Formula	Symmetry	System	Functional	Remark	Result	measured
LuNbO4	C2/m, monoclinic	evaluated at temperature T = 600 K	DFT (r2SCAN)	-	frequency below which heat is carried in 100 nm grains (50%) 92 cm-1; frequency below which heat is carried in 100 nm grains (90%) 577 cm-1	-
I-42d ZnGeAs2(101) on I-42d AgInS2(101), fit 2	-	-	r2SCAN+rVV10 with dielectric-dependent hybrid r2SCAN band edges	this method missed its lab check	valence offset (film less substrate) 0.76 eV; conduction offset (film less substrate) -0.02 eV	-
TiSnF6	C2/c, monoclinic	p-type conduction	HSE06 with spin–orbit coupling	-	highest power factor over relaxation time (600 K) 24 ×10¹⁰ W/(m K² s); highest power factor over relaxation time (900 K) 26 ×10¹⁰ W/(m K² s)	-
NiIrO4	Cmmm, orthorhombic	-	DFT (r2SCAN)	-	Curie Weiss temperature 78 K; slowest magnon speed 18 km/s	-
K4AuOCl	Cmcm, orthorhombic	-	r2SCAN+rVV10	-	field gradient Vzz (Au) 0.59 ×10²¹ V/m²; field gradient's asymmetry (Au) 0.61; quadrupole coupling size (Au) 7.80 MHz; highest NQR line (Au) 4.14 MHz	-
ScZr2TiO	P4/mmm, tetragonal	-	r2SCAN with spin–orbit coupling	-	magnetic anisotropy constant -0.11 MJ/m³; magnetic anisotropy energy -0.061 meV per magnetic atom	-
CuNbO3	C2/m	Cu on Nb's site, site 4h at 0 0.2 0.5, in the growth that favours it most	r2SCAN with HSE06 band edges	-	formation energy with Fermi level at valence band top (charge -3) 4.49 eV; formation energy with Fermi level at valence band top (charge -4) 6.89 eV	-
Ag2Mn2InS6	C2/m, monoclinic	-	r2SCAN with spin–orbit coupling	-	orbital moments (spins along [1 0 −0.36], Ag) 0.009 μB	-
Pd8Pt2Sn	C2/m, monoclinic	-	DFT (r2SCAN)	-	field gradient Vzz (Pt) -5.66 ×10²¹ V/m²; field gradient's asymmetry (Pt) 0.13	-
interface of In0.3125Al0.6875N with Al0.375Ga0.625N on a (0001) ZnO substrate	-	-	HSE06 with spin–orbit coupling	this method failed a lab check: barrier for holes	hole barrier from the first layer into the second -0.080 eV	-
Rb4IrO6	R-3c, rhombohedral	-	DFT (r2SCAN)	-	sizes of spin moments (with spin-orbit coupling, Ir) 0.08 μB; net spin moment (with spin-orbit coupling) 0.17 μB per formula unit	-
MgCu2 Laves phase	-	-	OFR2	-	bulk modulus 106 GPa	bulk modulus 87.99 GPa (298 K, adiabatic)